1. monoclinic zirconia, defect pair of a fluorine-on-oxygen substitution and interstitial fluorine, charge -1, spin 1/2, on the O site with 3 Zr at a mean 2.09 Å, about C1 symmetry, nucleus: Zr with 6 O at 2.13 to 2.30 Å and 2 F at 2.31 to 2.52 Å, with the most spin: r2SCAN on HSE06 geometries local spin population from Voronoi analysis 0.444 electrons
2. F-covered amorphous HfO₂ (6.7 F atoms/nm²), ligand transfer F* + GaCl3 → Cl* + GaFCl2, which hands Cl to a top Hf atom (originally bonded to 5 F and 1 O), 1.19 nm² supercell: rev-vdW-DF2//r2SCAN+rVV10 (remark: r2SCAN+rVV10 missed its lab check on barriers; a higher saddle may lie on the way; a lower path may exist; a more strongly bound state lies off this path; one patch of a glass that a learned potential made; the barrier may be largely the molecule's release from another site; the surface is metastable, as it has a lower form) max_(i<j) (E_j − E_i) along the reaction path, including desorption 1.83 eV
3. oxygen vacancy near the HfO₂/GaN(0001) interface, 0.8 Å into amorphous HfO₂ from interface 1 (Ga face, (0001), of GaN): HISS (remark: one site in one model; a metastable level in HSE06; includes a wider rearrangement of the stack; the same calculation in HSE06 missed its lab check) (+1/0) charge transition level above the VBM of GaN 2.44 eV
4. Ga dangling-bond site backed by three N and substituted with Ge, near the interface of SiO₂ on the polar orientations of Al₀.₂₅Ga₀.₇₅N, in the Al₀.₂₅Ga₀.₇₅N layer, 0.5 Å from its metal-polar (0001) boundary with SiO₂ (interface 1): HISS (remark: one site in one model; one charge is only metastable; the carrier is trapped on other atoms nearby; the same calculation in HSE06 missed its lab check) (-1/-2) charge transition level above the VBM of Al₀.₂₅Ga₀.₇₅N 4.74 eV
5. HZO [Pc], defect pair of a fluorine-on-oxygen substitution and a scandium-on-hafnium substitution, polar orthorhombic phase, Hf and Zr in alternate (001) planes, charge +1, spin 1/2, on the O site with 2 Hf and 1 Zr at a mean 2.11 Å, about C1 symmetry, nucleus: Zr with 7 O at 2.09 to 2.24 Å, 2.16 Å from the atom with the most spin: PBEsol on HSE06 geometries (remark: a lower, rearranged state exists; the isotropic part lacks core polarization) Zr-91 spin-dipolar hyperfine constant A_dip (A∥ = A_iso + 2A_dip) 0.37 MHz
6. reaction HiPr-amd* → iPr-amd* + H* on Al-terminated NiAl(100), HiPr-amd: N,N'-diisopropylacetamidine, iPr-amd: N,N'-diisopropylacetamidinate: rev-vdW-DF2 (remark: not checked against measurements) ΔE_r (each adsorbed species calculated separately) -0.49 eV
7. gas-phase dissociation Sc(NH2)(OEt)2 → Sc(NH2)(OEt) + OEt: B2GP-PLYP-D3(BJ)//ωB97X-D3(BJ) (remark: not checked against measurements; a structure keeps a stray imaginary mode) ΔE_diss(0 K) 5.08 eV
8. Cl-terminated α-cristobalite SiO₂(101) (4.9 Cl nm⁻²), etch step (*O)3SiCl + HF(g) → (*O)2SiClF + *OH (HF breaking the Si-O back bond), cell area 1.63 nm²: rev-vdW-DF2//r2SCAN+rVV10 (remark: not checked against measurements) reactant adsorption energy (negative if bound) -0.21 eV, energy of reaction (infinitely separated reactants to product) 0.62 eV, energy of reaction from isolated reactants to product at the most favorable site sampled -0.29 eV
9. cubic trinickel silicide [Pm3̄m], rhenium impurity atoms dissolved, chemical potentials bounded by the elemental phases or spontaneous vacancy formation, competing compounds not considered: r²SCAN (remark: this method missed its lab check) equilibrium E_a for Ni-vacancy-assisted diffusion from the ground-state site, Ni-rich 3.56 eV, equilibrium E_a for Ni-vacancy-assisted diffusion from the ground-state site, Si-rich 2.00 eV
10. monoclinic gallium oxide, defect pair of a zirconium-on-gallium substitution and an oxygen interstitial, charge state 0, total spin 1/2, Ga site with CN = 6 (avg. Ga–O 2.00 Å), point group ≈ C1: HSE06 (remark: this charge is never the stable one) net unpaired spin on all gallium atoms combined -0.02 electrons, net unpaired spin on all oxygen atoms combined 1.03 electrons, net unpaired spin on all zirconium atoms combined -0.01 electrons
11. reaction AlH3(N(CH3)3)* → AlH2(N(CH3)3)* + H* on Rh(111) precovered with 2.5 Me-amd per nm², 1.57 nm² cell, Me-amd: N,N'-dimethylacetamidinate: harmonic transition-state theory on optB88-vdW//rev-vdW-DF2 (remark: the same calculation in rev-vdW-DF2 missed its lab check on clean surfaces' barriers; may be too fast, as any rise to the separated fragments isn't counted) log10 γ (reaction probability per gas-phase collision with the surface, no blocking by the layer, 300 °C) 0.0
12. bare Ru(0001), band of the wag of CH2 bonded to C and three Ru (one mode per cell) at the reacting site before the step ZnEt* → Zn* + Et* (earlier: ZnEt2 dissociates at its bond to Et), 1.0 nm² cell: rev-vdW-DF2 (remark: not checked against measurements) surface-normal component of the infrared intensity per cell 0.0 km/mol
13. clean W(110), N atom (bonded to 2 C and Ta, and to W of the surface; one of 3 alike) of intact adsorbed Ta(NMe2)5, surface concentration Γ = 0.88 nm⁻²: r2SCAN on r2SCAN+rVV10 geometries (remark: partly dissociated, with a bond stretched by over 18%; at best metastable, as a reacted form is lower) ground-state Bader charge of N -1.27 e, N Bader charge (core-hole state, incl. hole charge) -1.21 e, adsorbate Bader electron gain in the core-hole state (overstates charge transfer) 0.67, initial-state ΔBE(N 1s) range across like atoms (max − min) 0.08 eV
14. ZrO₂:(Gd,F) in the polar Pca2₁ phase, 12.5% cation-site Gd and 6.25% anion-site F, fully relaxed, one Zr₂₈Gd₄O₆₀F₄ SQS, uniform shift-across (SA) switching path through Pbcm, O passing through the cation planes: HSE06 on r2SCAN+rVV10 geometries (remark: 4f levels left out) theoretical band gap E_g (at the transition state) 5.38 eV
15. diamond (carbon), defect pair of an arsenic substitutional and a beryllium substitutional, charge -1, atom: C with 3 C at 1.50 to 1.52 Å and 1 Be at 1.61 Å, 1.6 Å from the defect: r2SCAN ΔSCF (remark: such values missed their lab check; one k-point can split like atoms by about 0.3 eV) C 1s BE shift vs. pristine crystal -3.14 eV, C 1s initial-state CLS vs. defect-free bulk -3.17 eV, screening contribution to the C 1s binding-energy shift with respect to the pristine crystal 0.03 eV
16. cubic hafnium carbide [Fm3̄m], lithium-on-hafnium substitution, chemical potentials bounded by the elemental phases or spontaneous vacancy formation, competing compounds not considered: optB86b-vdW on r2SCAN geometries (remark: not checked against measurements) defect formation energy of dissolved Li, Hf-rich chemical potentials, bulk Li reference 5.43 eV, defect formation energy of dissolved Li, C-rich chemical potentials, bulk Li reference 4.02 eV
17. reaction of OH⁻ with Si(CH₂NH₂)(OH)₂-OSiH₃ in water that breaks the Si-O bond (cluster model of a low-k film or silane monolayer), 3 extra explicit H2O, [etchant] = 1 M, associative pathway: ωB97M-V/SMD//B3LYP-D4 (remark: this method missed its lab check) electronic energy of the first saddle point (Si–O bond making with H transfer) relative to the separated-reactant asymptote -35.4 kJ/mol, electronic energy of the silicon–oxygen bond cleavage transition state (TS2) referenced to the infinitely separated reactants -55.7 kJ/mol
18. In-Ga-Zn oxide (amorphous, 4:1:1 metal atomic ratio), O atom (bonded to 2 In and 1 Ga at 1.84 to 2.17 Å) (the higher in coupling of 2 such), defect-free, melt-quenched sample 6: HSE06 on r2SCAN geometries (remark: such values missed their lab check; a learned potential made the glass) ¹⁷O quadrupole coupling constant (C_Q) 6.16 MHz
19. ZrO₂(001) thin-film capacitor (polar Pca21 phase, SrO-terminated SrVO₃(001) electrodes, short-circuited), film thickness 8 cation planes, cubic perovskite SrVO₃ matched to the film, single-domain model with abrupt interfaces, polarization counted from cubic fluorite: PBEsol with a finer k-mesh on r2SCAN+rVV10 geometries (remark: the same calculation in r2SCAN+rVV10 missed its lab check; the electrode is strained by up to 6.3%; sensitive to spin; includes any change in the interface's bonding) electron barrier change ΔΦ_n upon polarization switching (away from the electrode minus toward it) -0.59 eV
20. single V atom on S-deficient freestanding monolayer GaS, one S atom removed from the top surface, as-landed position, atom supplied from below: r2SCAN+rVV10 (remark: this method missed its lab check) atom height above the monolayer mid-plane -3.70 Å
21. loss of H⁺ from [Mg(NO₃)(H₂O)₅]⁺ to give [Mg(NO₃)(OH)(H₂O)₄] in water, ligand, in any protonation state: nitrate: ωB97M-V/SMD//B3LYP-D4 with 12 explicit outer waters (remark: this method missed its lab check; the method's mean absolute error on like measurements is 1.6 log units) acid dissociation constant (pKa) at 25 °C 8.4, ΔG° of reaction at 25 °C 47.7 kJ/mol
22. H-passivated Ge(001)-(2×1), neutral S atom on Ge's site, 1.28 nm² supercell: HSE06-D3(BJ)//r2SCAN+rVV10 (remark: r2SCAN+rVV10 missed its lab check) E_seg(9→2), negative = favourable -0.66 eV, ΔE(9→4) between dimer rows, negative when favorable -0.28 eV, E_seg(9→4), site below a dimer row, negative = favourable 0.01 eV, ΔE_seg (L9 → L6), <0 favourable 0.00 eV
23. loss of one F atom from adsorbed AlF₂ to the Al/Ru-terminated RuAl(110) surface, leaving AlF* and F*: RPBE//rev-vdW-DF2 (remark: this method puts whole depositions too far uphill) ΔE_r (each adsorbed species calculated separately) 0.48 eV
24. monoclinic IGZO [P2/m], defect pair of an oxygen interstitial and an oxygen interstitial, ordered-cation model, N↑ − N↓ equivalent to 1 μB at q = +1 and 0 μB at q = 0: DD-r2SCAN + one-dimensional multiphonon theory with HSE06 coupling (remark: one charge is never the lowest (negative U); the pair isn't bound at some charges; one vibration describes it poorly; the carrier changes its orbital on the way; from an extrapolated curve; such values missed their lab check badly, and real capture can be far faster) direct non-radiative multiphonon capture cross-section for holes at room temperature, defect initially in charge state 0 4.7e-15 cm²
25. clean Cu(111), Cl atom (bonded to Si) of intact adsorbed SiCl3, surface concentration Γ = 1.14 nm⁻²: r2SCAN ΔSCF on r2SCAN+rVV10 geometries (remark: not checked against measurements) Cl 2p3/2 BE shift (after adding the work function of the surface without adsorbates, reference: Cl attached to H in HCl vapor) -3.46 eV, Cl 2p3/2 BE shift, initial-state part (adsorbate-free surface WF added, reference: Cl bonded to H in gas-phase HCl) -0.08 eV, electronic relaxation part of the work-function-corrected chlorine 2p3/2 XPS shift vs. Cl attached to H in HCl vapour (Φ of the adsorbate-free surface added) -3.38 eV
26. interstitial oxygen near the interface between amorphous HfO₂ and monolayer WSe₂, 0.2 Å into the monolayer WSe2 from interface 1, bonded to 1 Hf + 1 Se at charge 0, bonded to 3 Hf at charge -2: HSE06+D3(BJ) (remark: one site in one model; one charge is only metastable; the defect moves or rebonds away from this site; its depth differs with its charge; this method missed its lab check; includes rebonding) total mass-weighted displacement, 0/-2 21.5 amu^½ Å
27. Y at the Σ19 symmetric tilt grain boundary of bcc Mo with boundary plane (116) and tilt axis [11̄0], one segregated atom for every 0.61 nm² of boundary: r²SCAN (remark: not checked against measurements) free surface segregation energy E_seg (bulk Mo substitutional reference, most stable site on either fracture surface, exothermic negative) -3.67 eV
28. Ge(100)-(2×1), with one OH and one H on each dimer, and every OH on the same side of the row, band of the rock of CH3 bonded to Si (mixed with the antisymmetric Si-C stretch of CH3 bonded to Si; the 3rd highest in wavenumber of 3 such; 2 modes per cell) at the reacting site after the step O-H* + SiMe3(NMe2) → O-SiMe3* + HNMe2, 1.3 nm² cell: rev-vdW-DF2 (remark: not checked against measurements; the product may have lower forms) surface-normal component of the infrared intensity per cell 0.3 km/mol
29. tetragonal Ta₄N₃ [I4/mmm], interstitial osmium, vacancy-ordered rock-salt structure: RPBE on r2SCAN geometries (remark: not checked against measurements) Os defect formation energy (reference: elemental bulk Os) 6.72 eV
30. zircon (ZrSiO₄), nitrogen-on-oxygen substitution, charge +2, spin 1/2, about C1 symmetry, nucleus: O with 1 N at 1.40 Å, 1 Si at 1.78 Å and 2 Zr at 2.45 to 2.53 Å, 1.4 Å from the atom with the most spin: HSE06 (remark: a lower, rearranged state exists) spin-up minus spin-down p occupation in the atom's PAW sphere 0.049 electrons
31. gaseous SI, name: sulfur monoiodide: binary-encounter-Bethe (BEB) theory on G0W0 levels//ωB97X-D3(BJ) (remark: not checked against measurements) total electron impact ionisation cross-section at 10 eV 0.192 Å², total electron impact ionisation cross-section at 12 eV 0.923 Å², total electron impact ionisation cross-section at 15 eV 2.68 Å², total electron impact ionisation cross-section at 20 eV 5.04 Å², total electron impact ionisation cross-section at 30 eV 7.80 Å², total electron impact ionisation cross-section at 50 eV 9.34 Å²
32. the reactant complex of the gas-phase protolysis Si(OCH3)3(OH) + H2O → Si(OCH3)2(OH)2 + CH3OH, singlet: PW6B95-D3(BJ)//ωB97X-D3(BJ) (remark: not checked against measurements) enthalpy minus the summed enthalpies of the isolated reactants, all at 298 K -28.1 kJ/mol